Relaxed structures from a DFT study of these cases:
- the reaction Ni* + F* + HCOOH(g) → Ni(HCOO)* + HF(g) at a top Ni atom (originally bonded to 5 F) on NiF2(110)
- the reaction Ni(HCOO)* + F* → Ni vacancy + NiF(HCOO)(g) at a top Ni atom (originally bonded to 5 F) on NiF2(110)
- the reaction Ni* + 2 F* → Ni vacancy + NiF2(g) at a top Ni atom (originally bonded to 5 F) on NiF2(110)
- the reaction Ni* + 2 F* + HCOOH(g) → Ni vacancy + NiF(HCOO)(g) + HF(g) at a top Ni atom (originally bonded to 5 F) on NiF2(110)
- the vacancy left by removing a top Ni atom (originally bonded to 5 F) and 2 F on NiF2(110)
- the etch reaction NiF2(s) + HCOOH(g) → NiF(HCOO)(g) + HF(g) of bulk NiF2 (P42/mnm)
- a top Ni atom (originally bonded to 5 F) carrying 1 HCOO (the surface has 1 F fewer) on NiF2(110)

They can include metastable forms and reference structures, such as a clean host or a free molecule. Learned potentials proposed many of the starting structures, and made any amorphous part.

A slab (1 C, 71 F, 1 H, 36 Ni and 2 O atoms), relaxed in r2SCAN+rVV10 with the first 30 atoms held:
111
Lattice="11.2599 0 0 -3.6543 10.6504 0 0 0 30" pbc="T T F"
F 0.008 0.012 6.001
F 8.783 1.787 6
F 6.296 3.562 6.001
F 3.811 5.337 6.001
F 1.325 7.111 6
F -1.161 8.887 6.001
F 2.423 0.765 7.205
Ni 10.013 0.883 7.187
F 6.344 1 7.158
F -0.063 2.54 7.206
Ni 7.528 2.658 7.186
F 3.859 2.776 7.16
F 8.711 4.315 7.204
Ni 5.042 4.434 7.188
F 1.372 4.551 7.16
F 6.225 6.09 7.204
Ni 2.556 6.208 7.188
F -1.113 6.326 7.159
F 3.739 7.865 7.205
Ni 0.071 7.983 7.187
F 7.661 8.101 7.16
F 1.253 9.64 7.204
Ni -2.415 9.759 7.188
F 5.175 9.876 7.16
Ni 4.384 0.884 7.308
Ni 1.899 2.659 7.31
Ni -0.588 4.435 7.309
Ni 8.187 6.209 7.308
Ni 5.702 7.985 7.309
Ni 3.214 9.76 7.309
F 8.749 1.74 8.556
F 6.262 3.514 8.554
F 3.773 5.289 8.552
F 1.292 7.066 8.555
F -1.194 8.837 8.55
F 7.58 10.614 8.555
F 4.44 0.95 9.244
F 1.941 2.737 9.249
F 8.245 6.276 9.247
F 5.745 8.059 9.245
F 3.264 9.828 9.247
F -0.537 4.506 9.253
F 2.026 0.204 10.428
F -0.463 1.977 10.448
F 8.308 3.754 10.448
F 5.823 5.531 10.428
F 3.338 7.31 10.449
F 0.859 9.081 10.449
Ni 0.026 0.038 10.53
Ni 5.654 0.032 10.534
Ni 3.167 1.802 10.52
Ni 8.801 1.812 10.535
Ni 6.315 3.587 10.53
Ni 3.83 5.362 10.52
Ni 1.342 7.136 10.527
Ni 6.965 7.131 10.52
Ni -1.143 8.913 10.52
Ni 4.482 8.91 10.534
F 6.794 1.635 10.613
F 4.309 3.41 10.613
Ni 0.669 3.583 10.557
F 1.826 5.188 10.621
Ni -1.801 5.346 10.557
F -0.657 6.961 10.62
F 8.115 8.734 10.613
F 5.628 10.507 10.613
F 4.37 0.86 11.821
F 1.884 2.593 11.802
F -0.627 4.379 11.848
F 8.13 6.174 11.802
F 5.682 7.964 11.819
F 3.203 9.742 11.828
F 0.11 0.153 12.509
F 8.873 1.914 12.512
F 6.397 3.705 12.509
F 3.959 5.514 12.493
F 1.448 7.285 12.521
F -1.043 9.085 12.494
F 1.54 4.634 13.539
F -1.089 6.512 13.539
Ni 1.964 2.734 13.73
Ni 8.236 6.295 13.73
Ni 4.449 0.959 13.755
F 6.409 1.097 13.777
F 3.936 2.858 13.751
Ni -0.461 4.612 13.837
Ni 2.634 6.271 13.815
Ni 0.104 8.077 13.815
Ni 5.751 8.07 13.755
F 7.713 8.201 13.751
Ni 3.286 9.858 13.76
F 5.245 9.968 13.776
Ni 10.094 1.002 13.878
Ni 7.614 2.773 13.878
Ni 5.113 4.517 13.868
Ni -2.359 9.853 13.868
F 2.5 0.847 14.016
F 0.033 2.654 14
F 8.787 4.443 14
F 6.277 6.19 14.016
F 3.78 7.958 14.026
F 1.328 9.709 14.025
F 3.776 5.318 15.042
F -1.167 8.847 15.043
F 0.013 0.012 15.06
F 8.781 1.786 15.061
F 6.296 3.567 15.06
O 1.212 6.954 15.138
O -0.062 5.17 15.701
C 0.641 6.155 15.975
H 0.8 6.381 17.037

A slab (1 C, 71 F, 1 H, 36 Ni and 2 O atoms), relaxed in r2SCAN+rVV10 with the first 30 atoms held:
111
Lattice="11.2599 0 0 -3.6543 10.6504 0 0 0 30" pbc="T T F"
F 0.008 0.012 6.001
F 8.783 1.787 6
F 6.296 3.562 6.001
F 3.811 5.337 6.001
F 1.325 7.111 6
F -1.161 8.887 6.001
F 2.423 0.765 7.205
Ni 10.013 0.883 7.187
F 6.344 1 7.158
F -0.063 2.54 7.206
Ni 7.528 2.658 7.186
F 3.859 2.776 7.16
F 8.711 4.315 7.204
Ni 5.042 4.434 7.188
F 1.372 4.551 7.16
F 6.225 6.09 7.204
Ni 2.556 6.208 7.188
F -1.113 6.326 7.159
F 3.739 7.865 7.205
Ni 0.071 7.983 7.187
F 7.661 8.101 7.16
F 1.253 9.64 7.204
Ni -2.415 9.759 7.188
F 5.175 9.876 7.16
Ni 4.384 0.884 7.308
Ni 1.899 2.659 7.31
Ni -0.588 4.435 7.309
Ni 8.187 6.209 7.308
Ni 5.702 7.985 7.309
Ni 3.214 9.76 7.309
F 8.752 1.747 8.555
F 6.268 3.521 8.556
F 3.782 5.293 8.554
F 1.296 7.069 8.552
F -1.19 8.845 8.553
F 7.584 10.621 8.555
F 4.426 0.942 9.245
F 1.936 2.721 9.249
F 8.227 6.265 9.25
F 5.747 8.033 9.246
F 3.255 9.817 9.244
F -0.557 4.491 9.252
Ni 0.021 0.027 10.531
Ni 5.647 0.023 10.531
F 2.019 0.2 10.461
Ni 3.159 1.798 10.529
Ni 8.796 1.802 10.53
F -0.467 1.972 10.462
Ni 0.666 3.573 10.537
Ni 6.31 3.576 10.533
F 8.306 3.749 10.477
Ni 3.822 5.349 10.527
Ni -1.818 5.356 10.549
F 5.824 5.52 10.477
Ni 1.341 7.128 10.527
Ni 6.97 7.121 10.548
F 3.34 7.296 10.458
Ni -1.148 8.901 10.529
Ni 4.48 8.898 10.524
F 0.853 9.075 10.461
F 6.794 1.623 10.6
F 4.307 3.396 10.598
F 1.814 5.172 10.599
F -0.66 6.949 10.597
F 8.109 8.73 10.595
F 5.622 10.503 10.593
F 4.369 0.865 11.815
F 1.883 2.635 11.819
F -0.636 4.375 11.836
F 8.188 6.214 11.841
F 5.682 7.978 11.81
F 3.206 9.739 11.814
F 0.089 0.136 12.509
F 8.874 1.885 12.515
F 6.392 3.646 12.516
F 3.885 5.421 12.5
F 1.424 7.223 12.499
F -1.077 9.002 12.501
F 1.442 4.615 13.746
F -1.011 6.389 13.7
Ni 5.746 8.045 13.747
Ni 4.43 0.934 13.75
F 6.393 1.057 13.756
Ni 1.957 2.716 13.754
F 3.923 2.836 13.789
Ni -0.517 4.5 13.765
Ni 8.25 6.325 13.82
F 7.692 8.221 13.754
Ni 3.265 9.81 13.75
F 5.227 9.945 13.788
Ni 10.073 0.939 13.883
Ni 7.585 2.679 13.86
Ni 5.101 4.497 13.859
F 6.247 6.162 13.889
Ni 2.616 6.271 13.862
Ni 0.128 8.043 13.857
Ni -2.361 9.827 13.871
F 2.48 0.834 13.979
F 0 2.611 14.011
F 3.79 7.929 13.974
F 1.311 9.704 13.975
O 8.772 4.331 14.273
F 3.811 5.309 15.047
F 1.321 7.082 15.048
F -1.156 8.871 15.042
F 0.021 0.018 15.068
F 8.745 1.705 15.086
F 6.3 3.525 15.066
C 8.555 4.658 15.556
O 8.322 5.828 15.819
H 8.615 3.853 16.292

A molecule (1 C, 1 F, 1 H, 1 Ni and 2 O atoms, net moment 2 μB), relaxed in r2SCAN+rVV10:
6
pbc="F F F"
Ni 0.825 0.918 -0.018
F 1.544 2.334 0.656
O 0.239 -0.578 -1.058
C -0.626 -0.849 -0.155
O -0.691 -0.117 0.858
H -1.291 -1.71 -0.282

A molecule (1 C, 1 F, 1 H, 1 Ni and 2 O atoms), relaxed in r2SCAN+rVV10:
6
pbc="F F F"
Ni 0.077 -0.161 -1.178
F -0.899 -0.376 -2.562
O -0.889 0.031 0.377
C 0.214 0.144 1.001
O 1.248 0.069 0.278
H 0.248 0.294 2.083
